Task: estimate the PET-MAD-S 1.6 (machine-learned potential) result for tetragonal K2AsF5 in I4mm.
Answer: C44 6.15 GPa, polycrystalline Poisson's ratio ν (Hill average) 0.341, longitudinal wave velocity of the polycrystalline aggregate 3.288 km s⁻¹, S-wave velocity of the polycrystalline material 1.615 km s⁻¹ and Θ_D (elastic) 211.2 K

Q: What does PET-MAD-S 1.6 (machine-learned potential) give for tetragonal HfTi2Zn in P4/mmm?
A: The C44 is 47.16 GPa, the polycrystalline Poisson's ratio ν (Hill average) is 0.374, the longitudinal wave velocity of the polycrystalline aggregate is 4.170 km s⁻¹, the S-wave velocity of the polycrystalline material is 1.872 km s⁻¹ and the Θ_D (elastic) is 243.0 K.

Q: What does HSE06 hybrid DFT give for cubic ZrNbMoCu in F-43m?
A: The C44 is 44.13 GPa, the polycrystalline Poisson's ratio ν (Hill average) is 0.383, the longitudinal wave velocity of the polycrystalline aggregate is 5.172 km s⁻¹, the S-wave velocity of the polycrystalline material is 2.252 km s⁻¹ and the Θ_D (elastic) is 295.2 K.

Task: estimate the DFT (PBEsol) result for Li3OI in Pm-3m.
Answer: C44 45.36 GPa, polycrystalline Poisson's ratio ν (Hill average) 0.211, longitudinal wave velocity of the polycrystalline aggregate 4.900 km s⁻¹, S-wave velocity of the polycrystalline material 2.966 km s⁻¹ and Θ_D (elastic) 406.7 K

Task: estimate the PET-OMAD-S (machine-learned potential) result for tetragonal MgAg2PbS4 in P-42m.
Answer: C44 24.12 GPa, polycrystalline Poisson's ratio ν (Hill average) 0.361, longitudinal wave velocity of the polycrystalline aggregate 3.950 km s⁻¹, S-wave velocity of the polycrystalline material 1.840 km s⁻¹ and Θ_D (elastic) 213.8 K

Task: estimate the PET-OMAD-S (machine-learned potential) result for rhombohedral Hg5Se4Te in R3m.
Answer: C44 10.75 GPa, polycrystalline Poisson's ratio ν (Hill average) 0.380, longitudinal wave velocity of the polycrystalline aggregate 2.805 km s⁻¹, S-wave velocity of the polycrystalline material 1.236 km s⁻¹ and Θ_D (elastic) 133.8 K

Task: estimate the SevenNet-l3i5 (machine-learned potential) result for tetragonal LaTi2Ir3 in P4/mmm.
Answer: C44 20.06 GPa, polycrystalline Poisson's ratio ν (Hill average) 0.423, longitudinal wave velocity of the polycrystalline aggregate 3.971 km s⁻¹, S-wave velocity of the polycrystalline material 1.448 km s⁻¹ and Θ_D (elastic) 188.1 K

Q: What does PET-MAD-S 1.6 (machine-learned potential) give for rhombohedral Pb3MgS4 in R-3m?
A: The C44 is 41.43 GPa, the polycrystalline Poisson's ratio ν (Hill average) is 0.291, the longitudinal wave velocity of the polycrystalline aggregate is 3.881 km s⁻¹, the S-wave velocity of the polycrystalline material is 2.107 km s⁻¹ and the Θ_D (elastic) is 241.2 K.

Task: estimate the DFT (PBEsol) result for tetragonal AlLa2Y in P4/mmm.
Answer: C44 33.59 GPa

Q: What does BEEF-vdW give for tetragonal AuIn2AsTe2 in I-4m2?
A: The C44 is 19.66 GPa, the polycrystalline Poisson's ratio ν (Hill average) is 0.337, the longitudinal wave velocity of the polycrystalline aggregate is 3.080 km s⁻¹, the S-wave velocity of the polycrystalline material is 1.526 km s⁻¹ and the Θ_D (elastic) is 157.9 K.

Q: What does GFN1-xTB (tight binding) give for tetragonal In4AlN5 in I-4m2?
A: The C44 is 37.75 GPa, the polycrystalline Poisson's ratio ν (Hill average) is 0.323, the Vickers hardness (empirical model) is 4.886 GPa, the longitudinal wave velocity of the polycrystalline aggregate is 4.659 km s⁻¹, the S-wave velocity of the polycrystalline material is 2.383 km s⁻¹ and the Θ_D (elastic) is 314.0 K.

Task: estimate the PET-OMat-S (machine-learned potential) result for HfZr4TiN6 in P4mm.
Answer: C44 104.8 GPa, polycrystalline Poisson's ratio ν (Hill average) 0.269, longitudinal wave velocity of the polycrystalline aggregate 7.243 km s⁻¹, S-wave velocity of the polycrystalline material 4.071 km s⁻¹ and Θ_D (elastic) 593.8 K

Task: estimate the GFN1-xTB (tight binding) result for trigonal Pb5SnTe6 in P-3m1.
Answer: C44 120.2 GPa, polycrystalline Poisson's ratio ν (Hill average) 0.277, longitudinal wave velocity of the polycrystalline aggregate 4.284 km s⁻¹, S-wave velocity of the polycrystalline material 2.377 km s⁻¹ and Θ_D (elastic) 255.7 K

Task: estimate the MACE-MPA-0 (machine-learned potential) result for tetragonal Sc2HfAg in P4/mmm.
Answer: C44 50.24 GPa, polycrystalline Poisson's ratio ν (Hill average) 0.284, longitudinal wave velocity of the polycrystalline aggregate 4.130 km s⁻¹, S-wave velocity of the polycrystalline material 2.267 km s⁻¹ and Θ_D (elastic) 269.9 K

Task: estimate the SevenNet-l3i5 (machine-learned potential) result for rhombohedral Mg3Zn4Te7 in R3m.
Answer: C44 13.64 GPa, polycrystalline Poisson's ratio ν (Hill average) 0.318, longitudinal wave velocity of the polycrystalline aggregate 3.615 km s⁻¹, S-wave velocity of the polycrystalline material 1.870 km s⁻¹ and Θ_D (elastic) 197.0 K

Q: What does DFT (PBEsol) give for rhombohedral LiMn2IO6 in R3?
A: The C44 is 17.56 GPa, the highest spin moment of any atom is 3.691 μ_B, the polycrystalline Poisson's ratio ν (Hill average) is 0.358, the longitudinal wave velocity of the polycrystalline aggregate is 4.878 km s⁻¹, the S-wave velocity of the polycrystalline material is 2.294 km s⁻¹ and the Θ_D (elastic) is 345.6 K.